First-principles data

crystal, space group, system, method, Co-B distance (in the most stable configuration found) [Å]
Cu, Fm-3m, "pair of substitutional cobalt (replacing copper) and interstitial boron atoms, supercell with 108 lattice sites", r2SCAN, 1.83